First-principles data

| Formula | Space group | Case | Theory | Remark | Indium-115 quadrupole coupling constant eQV_zz/h [MHz] |
|---|---|---|---|---|---|
| bixbyite diindium trioxide | Ia-3 | Sn_In-N_O associate, charge +1, spin 1/2, on the In site with 6 O at a mean 2.18 Å, about C1 symmetry, nucleus: In with 5 O at 2.13 to 2.33 Å and 1 N at 2.22 Å, 2.22 Å from the atom with the most spin | PBEsol on HSE06 geometries | the sign means little, as η is near 1 | -76.9 |